First-principles data

* Al(C2H5)2Cp adsorbed on Al-terminated D023-ZrAl3(110): detailed balance with unit sticking on r²SCAN+rVV10//rev-vdW-DF2 (remark: the same calculation in rev-vdW-DF2 missed its lab check on binding energies; some starts fell apart, so it may be short-lived) log10 k_des (s⁻¹) at 200 °C 2.9, log10 k_des (s⁻¹) at 300 °C 5.7, log10 k_des (s⁻¹) at 400 °C 7.6